Computed values

DFT-r2SCAN run on IrInP6 in Pn-3 finished: bulk modulus K = 121 GPa
DFT-r2SCAN run on YPd4AgHg in I-4m2 finished: bulk modulus K = 129 GPa
r2SCAN+rVV10 run on Sc2TeI4 in C2/m finished: bulk modulus K = 16 GPa
r2SCAN+rVV10 run on La2SnO2 in I4/mmm finished: bulk modulus K = 59 GPa